Computed values

With r²SCAN + T-matrix and Boltzmann transport, we obtain for As_i in zinc-blende SiC (BTE-RTA, T = 300 K, q = +5, n_def = 1e20 cm⁻³, carrier-phonon scattering not included) (remark: this method missed its lab check on dopants that give free carriers; the defect's scattering is probably a little low; may not be converged in the phonon mesh) an upper cutoff frequency for 50% of the cumulative phonon thermal conductivity of 1.9 THz and a phonon MFP Λ at κ_cum/κL = 50% of 4000 nm.